ordered Mg₀.₂Cd₀.₂Zn₀.₆O in R3m, #160 by MACE-MPA-0+D3(BJ) (machine-learned potential) → C44 25.32 GPa, polycrystalline Poisson's ratio ν (Hill average) 0.374, speed of sound (longitudinal, polycrystalline) 5.577 km/s, S-wave velocity of the polycrystalline material 2.498 km/s, Debye temperature (elastic) 357.7 K
Ta3ZrW2C3 in P3m1 by PET-OMat-S (machine-learned potential) (remark: doubtful: the cell is unstable against strain in DFT) → C44 83.72 GPa, polycrystalline Poisson's ratio ν (Hill average) 0.295, speed of sound (longitudinal, polycrystalline) 5.261 km/s, S-wave velocity of the polycrystalline material 2.839 km/s, Debye temperature (elastic) 392.0 K
Mg6IrCu2 in P-3m1 by PET-OMAD-S (machine-learned potential) → C44 13.34 GPa, polycrystalline Poisson's ratio ν (Hill average) 0.366, speed of sound (longitudinal, polycrystalline) 4.125 km/s, S-wave velocity of the polycrystalline material 1.898 km/s, Debye temperature (elastic) 247.8 K
KInS2 in I-4m2 by PET-OMAD-S (machine-learned potential) → C44 12.11 GPa, polycrystalline Poisson's ratio ν (Hill average) 0.301, speed of sound (longitudinal, polycrystalline) 3.848 km/s, S-wave velocity of the polycrystalline material 2.052 km/s, Debye temperature (elastic) 231.9 K
ZrSn₂O₆ in P3̄1m, #162 by PET-MAD-S 1.6 (machine-learned potential) → C44 133.0 GPa, polycrystalline Poisson's ratio ν (Hill average) 0.284, speed of sound (longitudinal, polycrystalline) 7.171 km/s, S-wave velocity of the polycrystalline material 3.941 km/s, Debye temperature (elastic) 567.4 K
NbRh2Al3 in P4/mmm by PET-OMat-S (machine-learned potential) → C44 107.4 GPa, polycrystalline Poisson's ratio ν (Hill average) 0.281, speed of sound (longitudinal, polycrystalline) 6.269 km/s, S-wave velocity of the polycrystalline material 3.460 km/s, Debye temperature (elastic) 469.1 K
CaNi₂Sn₂O₇ in I4/mmm, #139 by SevenNet-0 (machine-learned potential) (remark: not the ground state) → C44 33.44 GPa, polycrystalline Poisson's ratio ν (Hill average) 0.352, speed of sound (longitudinal, polycrystalline) 6.167 km/s, S-wave velocity of the polycrystalline material 2.948 km/s, Debye temperature (elastic) 428.2 K
CdLaYAl in F4̄3m, #216 by HSE06 hybrid DFT → C44 51.99 GPa, polycrystalline Poisson's ratio ν (Hill average) 0.247, speed of sound (longitudinal, polycrystalline) 4.272 km/s, S-wave velocity of the polycrystalline material 2.477 km/s, Debye temperature (elastic) 272.4 K